formula & space group & case & method & remark & result \\
\hline
zirconium nitride (ZrN) & Fm-3m & freestanding 1.72-nm-thick (111)-oriented thin film, 13 atomic layers, Zr-terminated on both sides, T = 300 K, transport along [1-21] & PBEsol on rescaled r2SCAN geometries & not checked against measurements; functionals differ widely on its moments; another spin state competes & ballistic conductance per unit width 17.4 G₀/nm; area-specific ballistic conductance G$_{bal}$/A 0.790 ×10¹⁵ S/m²; ratio of ballistic conductance per cross-sectional area to that of the bulk 0.687; bulk-normalized conductivity (CRTA, same τ as bulk) 0.306; majority-spin fraction of the ballistic conductance 50 % \\
38.2° [111] asymmetric tilt grain boundary (0 1 -1)/(-5 8 -3) in fcc Ir & - & - & DFT-PBEsol & not checked against measurements & grain boundary energy 1.99 J/m^2 \\
α-cristobalite SiO2(101) with 4.9 single silanols per nm² & - & surface O atom (bonded to Si, and to Ge of the adsorbate; 0.1 Å below the adsorbate-free surface's top heavy atom) beside the adsorbed product of the step Ge-O-H* + Hf(NMe2)4 → Ge-O-Hf(NMe2)3* + HNMe2 (earlier: GeCl4 binds at O-H and loses Cl as HCl, then H2O replaces the grafted group's Cl with OH, releasing HCl (three times)), coverage 0.61 per nm² & r2SCAN+rVV10 & the product may have lower forms & O–Si bond length 1.60 Å; surface–adsorbate O–Ge bond length 1.74 Å \\
Cu & Fm-3m & Ru_Cu + N_i defect complex, 108-site supercell, pair separation 4.08 Å, 1 common host neighbor, N coordinated by 6 Cu & DFT-r2SCAN & - & excess relaxation volume of the pair over the two separated defects combined 0.0 Å^3; largest displacement among the host lattice atoms 0.16 Å; q$_{Bader}$(Ru) -0.26 e; minimum Ru-Cu distance 2.51 Å; off-center displacement of Ru 0.05 Å; q$_{Bader}$(N) -1.20 e \\
cyclo[CCCHCHCH](ads) → CHCHCHCC(ads) on the Si-terminated (10-12) surface of NbSi$_2$ & - & - & harmonic transition-state theory on RPBE//rev-vdW-DF2 & the surface itself rearranges & log10(k$_f$/s⁻¹) at 200 °C -3.2; log10(k$_f$/s⁻¹) at 300 °C -0.2; log10(k$_f$/s⁻¹) at 400 °C 1.9 \\
C* on Rh(111) with 4.0 pre-adsorbed C* per nm² & - & slab cell with a surface area of 1.01 nm² & r2SCAN+rVV10//rev-vdW-DF2 & the same calculation in rev-vdW-DF2 missed its lab check on clean surfaces; the slab's lower magnetic state isn't used & formation energy relative to CH$_4$(g) and H$_2$(g) 2.12 eV; adsorption energy relative to that on the clean surface (positive = destabilized) 0.72 eV \\
exchange reaction TiBr$_4$(g) + Al(C$_2$H$_5$)$_3$(g) → Ti(C$_2$H$_5$)Br$_3$(g) + Al(C$_2$H$_5$)$_2$Br(g) & - & - & r2SCAN-D4//ωB97X-D3(BJ) & not checked against measurements & enthalpy of reaction at 298 K -22.4 kJ mol⁻¹ \\
Nb & Im-3m & Ge substituting for Nb at the unstable stacking fault for 1/2[1-11] slip on (110) & PBEsol on r2SCAN geometries & not checked against measurements & segregation energy at the site closest to the fault plane (negative = bound) -0.133 eV \\
(50-52) TB in WC-type MoP & - & - & RPBE & not checked against measurements; a lower structure may exist; the cut leaves faces that lie above the crystal's plain ones; may depend on the cell's size & separation energy 2.79 J/m^2 \\
t-Hf$_{0.5}$Zr$_{0.5}$O$_2$:La (P42/nmc) with 6.25% La on the cation sublattice and 1.56% charge-compensating V_O on the O sublattice & - & epitaxial constraint: polar phase (111), biaxial strain +2%, orientation of lowest energy for this phase, 1 SQS, Hf$_{15}$Zr$_{15}$La$_2$O$_{63}$ & r2SCAN+rVV10 & not checked against measurements; the tetragonal cell is distorted, and is tetragonal only on average & tr(ε$_∞$)/3 4.82 \\
gas-phase reaction AlMeCl2(OMe2) → AlMeCl2 + Me2O & - & - & PBE0-D3(BJ) & - & Al-O bond length to the leaving ligand in the reactant 1.944 Å; summed Wiberg-Mayer bond order to the departing ligand 0.35; relaxed stretching force constant of the bond being broken 119 N/m; net Bader charge on the leaving group in the reactant 0.00 e; electronic dissociation energy to unrelaxed fragments 152 kJ mol⁻¹ \\
gaseous IrFCl3 & - & name: trichlorofluoroiridium & CCSD(T)//ωB97X-D3(BJ) & not checked against measurements; includes a large, rough spin-orbit shift & vertical ionization potential 10.80 eV \\
beta-Si$_3$N$_4$ & - & tin substituting for silicon ($\mathrm{Sn_{Si}}$), charge -2, atom: N with 2 Si at 1.62 Å, 1.8 Å from the defect & PBEsol ΔSCF on r2SCAN geometries & such values missed their lab check & N 1s binding energy shift with respect to the corresponding site in the pristine bulk -3.37 eV; N 1s XPS chemical shift vs. the mean of all nitrogen sites in the defect-free crystal -3.66 eV \\
a free-standing (100) film of 6 cation layers cut from rock salt (Fm-3m) AlN & - & bare & r2SCAN+rVV10 & not checked against measurements & distance between cation planes 1 and 2, counting inward from the surface (average of top and bottom faces) 1.980 Å; distance between cation planes 2 and 3, counting inward from the surface (average of top and bottom faces) 2.022 Å; distance between cation planes 3 and 4, counting inward from the surface (average of top and bottom faces) 2.012 Å \\
calcium nickel silicide (CaNi$_2$Si) & P6$_3$/mmc & r2SCAN-optimized geometry & PBEsol + Boltzmann transport with a constant mean free path & the same calculation in r2SCAN missed its lab check; so anisotropic that a polycrystal's value can lie far from the mean & 295 K Hall concentration (unsigned, from the mean Hall coefficient) 19.3 ×10²² cm⁻³; Hall mobility at 295 K normalized to a 1 nm mean free path 0.331 cm2/V·s \\
amorphous In-Ga-Zn oxide (In:Ga:Zn = 10:1:1) & - & O atom (of a hydroxyl; neighbours In at 2.13 Å (which has 6 O), In at 2.25 Å (6 O), In at 2.34 Å (6 O); H at 1.008 Å; 1.01 Å from the defect) at interstitial H (charge +1; as a hydroxyl; nearest metals Zn at 2.2 Å, In at 2.6 Å, In at 2.7 Å, In at 2.8 Å and In at 2.9 Å) & LAK on r2SCAN geometries & such values missed their lab check; a learned potential made the glass & NQCC C_Q for ¹⁷O -4.33 MHz; electric-field-gradient (EFG) asymmetry η 0.59 \\
amorphous Al$_2$O$_3$ with 7.2 OH/nm² & - & reaction MoCl5 → MoCl4* + Cl* at a full inhibitor layer of 1-octanethiol (bound by OctSH + OH* → C8H17S* + H2O; 4.5 per nm²), less one molecule per cell,, A = 1.11 nm², P = 10 Pa & transition-state theory on rev-vdW-DF2//r2SCAN+rVV10 & not checked against measurements; from a constrained structure, not a true saddle; one patch of a glass that a learned potential made; the slab has a lower form; with estimated vibrations & log10 of the rate constant from the adsorbed state in s⁻¹ at 400 °C 2.4 \\
anatase TiO$_2$ & I4$_1$/amd & hydrogen–vacancy complex ($\mathrm{H_{i}}$–$\mathrm{v_{Ti}}$), charge -3, C1 symmetry, local vibrational mode: the highest of 2, mainly a stretch of O-H & DFT-r2SCAN & rough, as the stretch pulls hard on its neighbours & harmonic vibrational frequency 3265 cm^-1; harmonic wavenumber with deuterium substituted for the hydrogen atom of the defect 2382 cm^-1; harmonic wavenumber after ¹⁶O → ¹⁸O isotopic substitution of one oxygen atom 0.99 Å from the defect's hydrogen 3254 cm^-1 \\
2L SnSe$_2$ with antiparallel AbC-AcB stacking order & - & ε$_{xx}$ = ε$_{yy}$ = -4%, atomic planes listed from the bottom, A/B/C for anions and a/b/c for cations & rev-vdW-DF2 & not checked against measurements & energy of the valence band top measured from the vacuum level above -5.660 eV; E$_{CBM}$ − E$_{vac}$ (top side) -5.347 eV \\
amorphous Ga-Zn oxide (Ga:Zn = 5:1) & - & O atom (bonded to 2 Ga and 2 Zn; 3.18 Å from the defect) at interstitial H (charge -1; as H on metal; nearest metals Ga at 1.7 Å, Ga at 2.0 Å, Ga at 2.5 Å, Zn at 2.9 Å and Ga at 3.1 Å) & DFT-r2SCAN & not checked against measurements; a learned potential made the glass; usually not the lowest form at this charge; without the cell's charged background, about 0.2 eV higher per unit of positive charge; with the core hole its sign may differ & initial-state ΔBE(O 1s) vs. the O mean in the defect-free film 0.36 eV; initial-state O 1s core-level shift (CLS) from the same atom's binding energy in the pristine structure -0.11 eV \\
gadolinium-doped wurtzite AlN (16.7% of cation sites) & - & (0001) film, equibiaxial strain +3%, one SQS realization, cell contents Al$_{40}$Gd$_8$N$_{48}$ & DFT-PBEsol & the same calculation in r2SCAN+rVV10 missed its lab check & ε$_{xx}$^∞ (x ⊥ c) 5.34; ε$_∞$,∥ 5.49 \\
polar orthorhombic (Pca21) ZrO2 & - & (011) film at +2% biaxial strain & DFT-r2SCAN & not checked against measurements & computed bandgap 4.39 eV \\
Ge impurity in the Σ5 (001) twist GB of bcc Mo & - & solute concentration at the boundary of 1 atom/0.99 nm² & DFT-PBEsol & only its sign in r2SCAN was checked against measurements & change in Griffith work of interfacial separation per solute atom (Rice-Wang, negative if embrittling), solute at the energetically preferred site on either fracture surface -1.56 eV \\
bare TiN(100) & - & reaction [C5H7O2]* + Ru(tmm)(CO)3 → [C5H7O2]Ru(tmm)(CO)2* + CO (Ru(tmm)(CO)3 = tricarbonyl(trimethylenemethane)ruthenium) at a full inhibitor layer of acetylacetone (enol) (bound by Hacac → C5H7O2* + ½ H2; 3.4 per nm²), less one molecule per cell,, 1.78 nm² cell & optB88-vdW//r2SCAN+rVV10 & not checked against measurements; a structure isn't fully relaxed; from a constrained structure, not a true saddle & ΔE‡ relative to the separated reactants 1.85 eV \\